First-principles data

* the second intermediate in the aqueous cleavage of the Si-Si bond of SiH(SiH3)2-SiH3 (a cluster model of silicon) by HF2⁻, 6 further explicit waters, etchant at 1 mol/L, associative path; at this point: with the bond broken and a new group on the center: ωB97M-V/SMD//B3LYP-D4 Wiberg bond index of the Si–Si bond to the leaving group 0.06, IAO partial charge of the central Si 0.66 e, leaving-silicon IAO charge -0.20 e, WBI(Si–F, new bond) 0.53
* hydroxylated wurtzite ZnO(0001) (5.6 bridging OH nm⁻²), reaction O-H* + Ga(NMe2)3 → O-Ga(NMe2)2* + HNMe2 (first ligand exchange), surface cell area 1.08 nm²: r²SCAN+rVV10 (remark: this method missed its lab check on barriers; a higher saddle may lie on the way; a more strongly bound state lies off this path; the polar slab has an unscreened field) activation energy with respect to the adsorbed reactant 0.68 eV